Calculated properties

[ωB97M-V//ωB97X-D3(BJ)] gaseous Si(OH)2(OMe)2, name: dihydroxydimethoxysilane (remark: not checked against measurements): vertical ionisation energy (VIE) = 10.69 eV, adiabatic ionization energy = 9.78 eV
[r²SCAN-D4//ωB97X-D3(BJ)] EI fragmentation WF(OH) + e⁻ → [OH]⁺ + WF + 2e⁻ (gas phase) (remark: not checked against measurements; a ground state's spin is unsure): reaction threshold energy from thermochemistry at 0 K = 17.95 eV
[transition-state theory on rev-vdW-DF2//r²SCAN+rVV10] amorphous TiO2 with 4.1×10¹⁴ OH/cm², reaction O-H* + Hf(NMe2)4 → O-Hf(NMe2)3* + HNMe2 (Hf(NMe2)4 = tetrakis(dimethylamido)hafnium) at a full inhibitor layer of butylphosphonic acid (bound by BuPO3H2 + OH* → PC4H10O3* + H2O; 3.4 per nm²), 1.46 nm² supercell, gas pressure 10 Pa (remark: not checked against measurements; from a constrained structure, not a true saddle; one patch of a glass that a learned potential made; the final products' energy is unknown; with estimated vibrations): log10 of the net turnover frequency in s⁻¹ at 150 °C, neglecting competing reactions = -71.3, log10 of the net turnover frequency in s⁻¹ at 250 °C, neglecting competing reactions = -58.9, log10 of the net turnover frequency in s⁻¹ at 350 °C, neglecting competing reactions = -50.4
[HSE06-D3//r²SCAN+rVV10] vinyltrimethylsilane adsorbed on hydroxylated α-Al2O3(0001), with 15.3 bridging OH per nm², undissociated, 0.73 molecules/nm² (remark: not checked against measurements): adsorption energy, defined as E(adsorbate/surface) − E(surface) − E(free adsorbate) = -0.68 eV
[r²SCAN+rVV10] wurtzite AlN with In on 4.17% of the cation sites and Gd on 4.17% of the cation sites, stress-free, one quasi-random Al44In2Gd2N48 cell, single domain (remark: not checked against measurements): piezoelectric tensor component e33 = 1.52 C/m², piezoelectric tensor component e31 = -0.61 C/m², piezoelectric tensor component e15 = -0.35 C/m², substrate-clamped piezoelectric coefficient (e31,f) = -1.08 C/m²
[r²SCAN+rVV10//rev-vdW-DF2] the reaction AlF2I* → AlFI* + F* on Al/Ni-terminated NiAl(110) (remark: the same calculation in rev-vdW-DF2 missed its lab check; the top lies below the separated reactants or products): apparent activation barrier, referenced to the gas-phase reactant = -1.52 eV
[r²SCAN + Boltzmann transport with a constant mean free path] BaRhGe3 (I4mm), r2SCAN structure (remark: this method missed its lab check; a component's sign depends on the scattering that is assumed; the bands' parts of the mean Hall coefficient nearly cancel, so unequal scattering could change even its sign): weak-field ordinary Hall coefficient at 295 K with the magnetic field along the a axis = -0.890 ×10⁻¹⁰ m³/C, low-field ordinary RH (295 K, H ∥ c) = 2.40 ×10⁻¹⁰ m³/C, ordinary RH at 295 K (low-field limit, directional average, negative if electron-like) = 0.206 ×10⁻¹⁰ m³/C
[HSE06 ΔSCF on r²SCAN+rVV10 geometries] silylated SiO2 (α-cristobalite, (101) face) with 2.4 –OSi(CH₃)₃ and 2.4 residual OH per nm², O atom (in a molecule with no bond to the surface; bonded to H and C; donating an H bond to O) of intact adsorbed HCOOH, surface coverage 0.61 nm⁻² (remark: its lab check passed, but had no case like this; one of several forms of this termination; at best metastable, as a reacted form is lower): O 1s core-level binding energy (CLBE, from the surface's pre-adsorption vacuum level, aligned to one measured peak) = 538.87 eV, XPS chemical shift of O 1s from the substrate component = 1.64 eV
[r²SCAN on HSE06 geometries] Si2N2O (Cmc21), vacancy of N next to interstitial H, charge -1, spin 1/2, about C1 symmetry, nucleus: Si with 1 O at 1.68 Å, 2 N at 1.78 to 1.80 Å and 1 Si at 2.52 Å, 2.69 Å from the atom with the most spin (remark: this charge is never the stable one): Voronoi atomic spin population ρ = 0.178 electrons
[ωB97M-V//r²SCAN+rVV10] amorphous Si3N4 with 4.3×10¹⁴ cm⁻² NH2 and 4.3×10¹⁴ cm⁻² NH, reaction [C2H3O2]* + Ru(dmbd)(CO)3 → [C2H3O2]Ru(dmbd)(CO)2* + CO (Ru(dmbd)(CO)3 = tricarbonyl(2,3-dimethylbutadiene)ruthenium) at a full inhibitor layer of acetic acid (bound by AcOH + NH2* → C2H3O2* + NH3; 4.3 per nm²), less one molecule per cell,, lateral cell area: 1.16 nm² (remark: not checked against measurements; its edge-sharing tetrahedra may be unusually reactive; one patch of a glass that a learned potential made; the slab has a lower form): adsorbed-product state energy with respect to the isolated reactants = 0.34 eV, overall reaction energy, separated reactants to separated products = 0.61 eV
[scalar-relativistic r²SCAN] single gas-phase pair of neutral Al and Cu atoms, most stable electronic state found: highest occupied orbital eigenvalue εH at 0.2 Å = -4.65 eV, highest occupied orbital eigenvalue εH at 0.25 Å = -3.52 eV, highest occupied orbital eigenvalue εH at 0.3 Å = -3.36 eV, highest occupied orbital eigenvalue εH at 0.35 Å = -3.43 eV, highest occupied orbital eigenvalue εH at 0.4 Å = -4.07 eV, highest occupied orbital eigenvalue εH at 0.45 Å = -5.50 eV
[scalar-relativistic r²SCAN] an isolated pair of neutral Ar and As atoms, lowest electronic state found, positive if the As end is positive: electric dipole moment at an internuclear distance of 1.8 Å = -3.44 D, electric dipole moment at an internuclear distance of 2 Å = -2.97 D, electric dipole moment at an internuclear distance of 2.2 Å = -2.47 D, electric dipole moment at an internuclear distance of 2.4 Å = -1.68 D, electric dipole moment at an internuclear distance of 2.6 Å = -1.18 D, electric dipole moment at an internuclear distance of 2.8 Å = -0.80 D
[a collision-limit estimate on PBE0-D3(BJ)] gas-phase reaction Mo(OiPr)4 → Mo(OiPr)3 + OiPr (remark: not checked against measurements; a ground state's spin is unsure): maximum possible log10 k∞ at 200 °C, k∞ in s⁻¹ = -14.0, maximum possible log10 k∞ at 300 °C, k∞ in s⁻¹ = -7.9, maximum possible log10 k∞ at 400 °C, k∞ in s⁻¹ = -3.7
[ωB97M-V/SMD//B3LYP-D4] second transition state in the aqueous cleavage of the Si-O bond of SiF3-OSO2OH (a cluster model of SiO2 in sulfuric acid) by F⁻, 3 further explicit waters, etchant at 1 mol/L, associative path; at this point: Si-O forms and H transfer: Wiberg bond order between the central Si and the leaving O = 0.58, IAO net charge q(Si) of the central atom = 2.03 e, charge of the departing O atom in the intrinsic atomic orbital basis = -0.95 e, Wiberg bond order of the Si–O bond being formed = 0.09
[r²SCAN+rVV10 on r²SCAN geometries] Al (Fm-3m), cleavage through a sheet of interstitial H in the (111) plane, 29.04 H per nm² or 2 per primitive cell of the plane, neutral cell, cut between atomic planes 2.30 Å apart (remark: the guests by themselves already part the crystal): change in relaxed work of separation per H atom (bulk-to-surface segregation energy, negative if embrittling) = -0.51 eV, relative change in relaxed cleavage energy compared with the pristine crystal = -106.7 %
[transition-state theory on rev-vdW-DF2//r²SCAN+rVV10] clean tungsten (110) surface, reaction Hf(NMe2)4 → C8H23HfN4* + H* (by C-H scission; Hf(NMe2)4 = tetrakis(dimethylamido)hafnium) at a full inhibitor layer of acetic acid (bound by AcOH → C2H3O2* + ½ H2; 7.4 per nm²), less one molecule per cell,, 1.48 nm² supercell, gas pressure 10 Pa (remark: not checked against measurements; a product has no bond to the surface, and might desorb; with estimated vibrations): base-10 logarithm of the reverse rate coefficient in s⁻¹ at 250 °C = 6.8
[transition-state theory on r²SCAN+rVV10] 4H-polytype SiC(11-20) otherwise covered by H, reaction SiF4(g) → SiF3* + F* (dissociative adsorption; SiF3 goes to the C atom and F to the Si atom) at two bonded surface atoms (bare Si and bare C), 1.07 nm² slab cell (remark: this method missed its lab check on barriers): log rate (base 10, s⁻¹ per free site) with the gas at 1 Torr as the initial state, at 1100 °C = 2.6, log rate (base 10, s⁻¹ per free site) with the gas at 1 Torr as the initial state, at 1350 °C = 2.6, log rate (base 10, s⁻¹ per free site) with the gas at 1 Torr as the initial state, at 1600 °C = 2.6
[r²SCAN-D4//ωB97X-D3(BJ)] EI fragmentation MoF2(OH) + e⁻ → [OH]⁺ + MoF2 + 2e⁻ (gas phase) (remark: not checked against measurements): reaction threshold energy from thermochemistry at 0 K = 17.39 eV
[DFT-PBEsol] isolated Ru atom adsorbed on Mo(110) covered by two pseudomorphic Pd overlayers (remark: the same calculation in r2SCAN+rVV10 missed its lab check on metal adatoms; the adatom is metastable, as it's lower once it enters or rearranges the surface; the adatom is partly embedded, or the surface buckles under it; probably depends on the cell's size; the added element's arrangement is assumed): adsorption energy relative to the free atom (negative = bound) = -5.164 eV
[DFT-PBEsol] V grown pseudomorphically on the clean TiN(100) surface (remark: the same calculation in r2SCAN+rVV10 missed its lab check on wetting; the program warned about an electronic state): per-atom atomization energy of the first adsorbed monolayer, to free atoms and the bare substrate = 4.81 eV
[ωB97M-V//ωB97X-D3(BJ)] gas-phase dissociative electron attachment e⁻ + AsH2(tBu) → AsH(tBu)⁻ + H (remark: not checked against measurements): reaction threshold energy from thermochemistry at 0 K = 2.01 eV
[hybrid DFT (HSE06)] interstitial hydrogen near the interface between amorphous SiO2 and the underlying amorphous InGaZnO4, amorphous InGaZnO4 layer, 6.0 Å away from interface 2, bonded to 1 oxygen when the charge is +1, and to 1 indium and 1 zinc when it is -1 (remark: one site in one model): total spin magnetisation in charge state -1 = 0.00 μ_B, H–Zn bond length, the shortest bond of the H atom, in charge state -1 = 1.7 Å, Q(H) from IAO analysis, charge state -1 = -0.39 e
[r²SCAN+rVV10] polar Pca2₁ phase of ZrO2 with 3.12 cat.% La and Cl on 1.56% of anion sites, mechanically free, single Zr31LaO63Cl SQS, monodomain, long axis as 1, polarization as 3, sign of P taken from the fluorite reference (remark: not checked against measurements): elastic constant C44 = 85 GPa, elastic constant C55 = 84 GPa, elastic constant C66 = 117 GPa
[DD-r²SCAN] monoclinic HfO2 (P2_1/c, No. 14), Sc incorporated on the Hf sublattice (Sc_Hf), M_tot = 1 μ_B at q = 0, M_tot = 0 μ_B at q = -1 (remark: the same atoms are lower as another defect; the host also self-traps holes; from an extrapolated curve; such barriers missed their lab check, and real ones can be far lower): classical barrier for hole capture at charge state -1 (configuration-coordinate diagram) = 0.00 eV, nonradiative hole capture barrier in the Marcus approximation, charge state -1 before capture = 0.01 eV
[rev-vdW-DF2] H_ad on the Al/Ir-terminated (110) facet of IrAl: shortest interfacial H–Ir bond, adsorbate H to surface Ir = 1.62 Å
[PBE0-D3(BJ)//ωB97X-D3(BJ)] the gas-phase dissociative ionization e⁻ + AlCl(NH2) → Al(NH2)⁺ + Cl + 2 e⁻ (remark: not checked against measurements): reaction threshold energy from thermochemistry at 0 K = 11.76 eV
[ωB97M-V//PBE0-D3(BJ)] gaseous RhF6: multiplicity of the electronic ground state = 4
[ωB97X-D3(BJ)] gaseous Nb(O)H⁻, quartet, anion of: hydridooxoniobium (remark: a ground state's spin is unsure): Hirshfeld charge q(Nb) = -0.17 e, Hirshfeld charge q(O) = -0.54 e, Hirshfeld charge q(H) = -0.29 e, Nb Hirshfeld spin population = 2.97, O Hirshfeld spin population = -0.02, H Hirshfeld spin population = 0.04
[harmonic transition-state theory on rev-vdW-DF2] Ta(NH3)F3* decomposition to TaF3* and NH3* over the N-terminated (10-11) facet of epsilon-TaN (remark: this method missed its lab check on barriers): log10(kf/s⁻¹) at 200 °C = 9.3, log10(kf/s⁻¹) at 300 °C = 10.0, log10(kf/s⁻¹) at 400 °C = 10.4, log10 of the reverse rate coefficient in s⁻¹ per surface site at 300 °C, for unit coverages of the reacting species = 3.8
[ωB97M-V//ωB97X-D3(BJ)] gas-phase dissociation GeF4(thf)⁻ (in loosely held pieces) → GeF4⁻ + THF, thf: tetrahydrofuran (remark: not checked against measurements): energy of dissociation at 0 K = 0.37 eV
[a collision-limit estimate on ωB97M-V//PBE0-D3(BJ) with Lindemann falloff] gas-phase reaction AlBr2I → AlBrI + Br (remark: not checked against measurements): log10 of the upper-bound first-order rate constant (s⁻¹) at 300 °C under 100 Pa of N2 = -22.5
[transition-state theory on rev-vdW-DF2//r²SCAN+rVV10 (no better than guessing on published processes)] bare W(110) vs. monoclinic ZrO2(-111) hydroxylated to 4.5 nm⁻² bridging OH, initial uptake of tetrakis(dimethylamido)hafnium after the inhibitor (dimethylamino)trimethylsilane (100 Pa; a layer with a one-molecule gap in each cell wherever it stays), P_prec = 10 Pa (remark: this method missed its lab check on sticking probabilities; first steps on ideal surfaces, not a film's selectivity; this approach missed its lab check on selectivity; uptake on W(110) may be too high): orders of magnitude by which uptake on W(110) is faster than on ZrO2 at 150 °C = 10.2